tetragonal germanium oxide, gold replacing germanium (Au_Ge), net spin 1 μB at charge 0 and 2 μB at charge -1 by HISS (remark: such values missed their lab check) -> Franck–Condon relaxation energy in charge state 0 after a vertical transition from charge state -1 1.25 eV, S_HR in charge state 0, from the geometry of charge state -1 16, ħΩ (charge 0, 0/-1 configuration coordinate) 72 meV, Franck–Condon relaxation energy in charge state -1 after a vertical transition from charge state 0 1.35 eV, S_HR in charge state -1, from the geometry of charge state 0 19, ħΩ (charge -1, 0/-1 configuration coordinate) 68 meV
oxygen vacancy (V_O) close to the interface between amorphous Y2O3 and amorphous SiO2, 0.2 Å into the amorphous SiO2 from interface 1, at a site bonded to 2 Si + 1 Y by HSE (remark: one site in one model) -> net magnetic moment (spin only) in charge state +2 0.00 μ_B, smallest Si-Y spacing across the vacancy for defect charge +2 3.75 Å
β-Si3N4(0001) with 6.0 F and 6.0 NH per nm², intact adsorbed AlMe3, coverage 0.67 per nm² by r2SCAN on r2SCAN+rVV10 geometries (remark: at best metastable, as a reacted form is lower) -> change in vacuum level on adsorption (after minus before) 0.34 eV
Mo(110) with no preadsorbed species, loss peak (mostly the C-H stretch of CH3 bonded to N; the lower in wavenumber of 2 such) in the infrared difference spectrum (after less before, reacting groups only, field normal to the surface, 20 cm-1 line width) of the step NMe2* → MeN=CH2* + H* (earlier: NMe2 is adsorbed alone), 1.1 nm² cell by r2SCAN+rVV10 (remark: such values missed their lab check in r2SCAN+rVV10; the product may have lower forms) -> ν̃_harm 2866 cm-1